[DFT-HSE06] monoclinic hafnium dioxide, Hf-site Tc, most favourable atomic arrangement for each defect charge (remark: the supercell may bias an open shell's anisotropy; not checked against measurements): lowest principal value of the elastic dipole (positive if it expands the crystal) (charge +1, Fermi level at the valence band top) = -10.7 eV, middle principal value of the elastic dipole (positive if it expands the crystal) (charge +1, Fermi level at the valence band top) = -7.8 eV, highest principal value of the elastic dipole (positive if it expands the crystal) (charge +1, Fermi level at the valence band top) = -5.5 eV
[DFT-HSE06] 4H-carborundum, C-site O, most favourable atomic arrangement for each defect charge (remark: not checked against measurements): lowest principal value of the elastic dipole (positive if it expands the crystal) (charge +2, Fermi level at the valence band top) = -8.3 eV, middle principal value of the elastic dipole (positive if it expands the crystal) (charge +2, Fermi level at the valence band top) = 1.0 eV, highest principal value of the elastic dipole (positive if it expands the crystal) (charge +2, Fermi level at the valence band top) = 1.0 eV
[DD-r2SCAN] wurtzite aluminium nitride, vacancy–O complex (V(Al)–O(N)), most favourable atomic arrangement for each defect charge (remark: not checked against measurements): lowest principal value of the elastic dipole (positive if it expands the crystal) (charge -1, Fermi level at the valence band top) = -3.5 eV, middle principal value of the elastic dipole (positive if it expands the crystal) (charge -1, Fermi level at the valence band top) = 5.8 eV, highest principal value of the elastic dipole (positive if it expands the crystal) (charge -1, Fermi level at the valence band top) = 10.3 eV